Simulation summary

With r2SCAN, we obtain for intermetallic Mn3Ir4Al (space group Pmmm, No. 47) an electrons per atom (filled shells, Mn 3d) of 5.5, a band centre from the Fermi level (filled shells, Mn 3d) of -2.95 eV, an electrons per atom (filled shells, Ir 5d) of 8.1, a band centre from the Fermi level (filled shells, Ir 5d) of -3.27 eV, an electrons per atom (filled shells, Al 3p) of 2.3 and a band centre from the Fermi level (filled shells, Al 3p) of -4.68 eV.